Simulation summary

We ran DFT (PBEsol) on TiSi (No. 65) and found that its formation energy per atom is -0.62 eV atom⁻¹. As measured, TiSi (Pnma) has a formation enthalpy of -159 kJ/mol, or -0.824 eV/atom.

We ran PET-MAD-S 1.6+D3(BJ) (machine-learned potential) on a sheet of W2S3Se (Pm) (1 layer) and found that its formation energy per atom is -0.83 eV atom⁻¹.